## diamond (carbon), substitutional hafnium impurity, uncharged defects, concentration 1×10^20 cm^-3
r2SCAN + T-matrix and Boltzmann transport results
remark: this method missed its lab check
thermal conductivity (lattice part, 200 K): 366 W/m-K
thermal conductivity (lattice part, 400 K): 335 W/m-K
thermal conductivity (lattice part, 600 K): 323 W/m-K

## 4H-SiC (space group P63mc), Zn on C's site, 4H polytype, hexagonal (h) C site, charge +1, 3 unpaired electrons, no free-carrier scattering, 1e20 defects/cm³, averaged over directions
PBEsol (partly with r2SCAN force constants) + T-matrix and Boltzmann transport results
remark: the same calculation in r2SCAN missed its lab check on dopants that give free carriers; the defect's scattering is probably a little low; leaves out scattering by the defect's spin or reorientation; from a small supercell, whose images affect the defect strongly
thermal conductivity (lattice part, 200 K): 244 W/m-K
thermal conductivity (lattice part, 400 K): 119 W/m-K
thermal conductivity (lattice part, 600 K): 83.3 W/m-K

## zinc-blende GeSi, rhenium dopant on a germanium site, ordered host, 1×10²⁰ defects per cm³ in charge state -1, excluding free-carrier scattering
PBEsol (partly with r2SCAN force constants) + T-matrix and Boltzmann transport results
remark: the same calculation in r2SCAN missed its lab check on dopants that give free carriers; the real, disordered material conducts heat much less well
thermal conductivity (lattice part, 200 K): 59.7 W/m-K
thermal conductivity (lattice part, 400 K): 34.8 W/m-K
thermal conductivity (lattice part, 600 K): 25.6 W/m-K

## gallium monoarsenide, fluorine dopant on an arsenic site, 1E20 defects/cm3 of charge +2, F relaxes away from the ideal site, phonon scattering by carriers not included
PBEsol (partly with r2SCAN force constants) + T-matrix and Boltzmann transport results
remark: the same calculation in r2SCAN missed its lab check on dopants that give free carriers; the defect's scattering is probably a little low
thermal conductivity (lattice part, 200 K): 19.9 W/m-K
thermal conductivity (lattice part, 400 K): 12.3 W/m-K
thermal conductivity (lattice part, 600 K): 9.03 W/m-K

## magnesium monoxide, platinum dopant on a magnesium site, net charge +2 per defect, number density 1 x 10^20/cm^3, scattering by free charge carriers excluded
PBEsol (partly with r2SCAN force constants) + T-matrix and Boltzmann transport results
remark: the same calculation in r2SCAN missed its lab check on dopants that give free carriers; the defect's scattering is probably a little low
thermal conductivity (lattice part, 200 K): 46.7 W/m-K
thermal conductivity (lattice part, 400 K): 28.2 W/m-K
thermal conductivity (lattice part, 600 K): 19.3 W/m-K

## sapphire (aluminum(III) oxide), interstitial hydrogen, defects of charge +1 at 1×10²⁰ cm⁻³, no scattering by free electrons or holes, mean over crystal directions
r2SCAN + T-matrix and Boltzmann transport results
remark: this method missed its lab check on dopants that give free carriers; the defect's scattering is probably a little low
thermal conductivity (lattice part, 200 K): 67.3 W/m-K
thermal conductivity (lattice part, 400 K): 25.5 W/m-K
thermal conductivity (lattice part, 600 K): 16.4 W/m-K

## diamond-cubic Ge (space group Fd-3m), interstitial Al, charge +1, no free-carrier scattering, 1e20 defects/cm³
r2SCAN + T-matrix and Boltzmann transport results
remark: this method missed its lab check on dopants that give free carriers
thermal conductivity (lattice part, 200 K): 58.1 W/m-K
thermal conductivity (lattice part, 400 K): 31.1 W/m-K
thermal conductivity (lattice part, 600 K): 21.6 W/m-K

## IGZO (space group R3m), erbium dopant on a zinc site, ordered cell, q = +1, no phonon-electron scattering, n_def = 1e20 cm⁻³, isotropic average
PBEsol (partly with r2SCAN force constants) + T-matrix and Boltzmann transport results
remark: the same calculation in r2SCAN missed its lab check on dopants that give free carriers; the defect's scattering is probably a little low; the real, disordered material conducts heat much less well
thermal conductivity (lattice part, 200 K): 27.0 W/m-K
thermal conductivity (lattice part, 400 K): 12.8 W/m-K
thermal conductivity (lattice part, 600 K): 8.48 W/m-K